Simulation summary

Calculations on a neutral Al-on-As antisite defect (AlAs) (site 1 of 6) in In₅AlAs₆ (P1) (24-atom supercell, referenced to the pure elements) with MACE-MPA-0 (machine-learned potential) yield a defect formation enthalpy ΔHf of 1.50 eV.

Calculations on a slab cut parallel to the (100) plane of calcium monosilicide (~11 Å thick, outermost Ca replaced by Ba) with PBEsol yield a DOS within ~0.2 eV of EF of 0.714 states/eV per atom.

With PBE+D3(BJ), we obtain for a 2D slab of TaSTe (R3m) (1L) an enthalpy of formation of -0.59 eV atom⁻¹.

With LAK, we obtain for the (001) surface of CoSbS (P213) (5.8 Å film) an E_vac − E_CBM of 4.39 eV.

Calculations on a neutral Ti-on-Mg antisite defect (TiMg) in a sheet of magnesium titanate (cell size N_atoms = 30) with PBEsol yield a total spin moment ms of the cell of 2 μ_B and a maximum local spin moment of 0.517 μ_B.

With PBEsol, we obtain for the neutral Si vacancy (VSi) in magnesium metasilicate (C2/m) (cell size N_atoms = 30) a maximum local spin moment of 0.263 μ_B.

Calculations on NbCrN2 (P3m1) with r2SCAN yield a net magnetic moment μ of 0.39 μB/atom.

Calculations on the (111) face of indium (Im3̄m) (slab thickness = 15.1 Å) with PBE (remark: doubtful: it includes the strain energy of another functional's geometry) yield a surface energy γ of 0.29 J m⁻². When In (I4/mmm) is measured, the mean surface energy is 0.63 J/m² (generally measured just below melting point).